crystal & symmetry & theory & D(E) averaged from about 0.2 eV below to about 0.2 eV above E$_{F}$ [states/eV per atom] & Fermi velocity averaged over the Fermi surface [10⁵ m/s] & spin polarization near the Fermi level [%] & largest on-site spin moment [μ_B] & lab value \\
\hline
MnBi & No. 194 & DFT-PBE & 0.488 & 5.440 & 5.80 & 3.414 & ordered moment 4 μB (low-temperature phase, NiAs type, for Mn, 10 K, neutron diffraction) \\